First-principles data

At the GGA-PBE level, WHfV2O8 [Cmmm] shows a net moment of 0.32 μB/atom.
According to PBE+D3(BJ), FeTaP2I2 [P-6m2] (-1.6% (0001) biaxial strain) has a net moment of 0.20 μB/atom.
According to PW91, VHfTaS6 [P3m1] has a net moment of 0.12 μB/atom.
At the GGA-PBEsol level, Fe4AsP [P4mm] shows a net moment of 0.00 μB/atom.